Formula  Symmetry  Theory  Shear modulus G [GPa]  Elastic modulus (E) [GPa]
Au1 Si3 Sr1  I4mm, no. 107  DFT-r2SCAN  47  119
C4 Sc1 Ta4  I4/m, no. 87  DFT-r2SCAN  171  417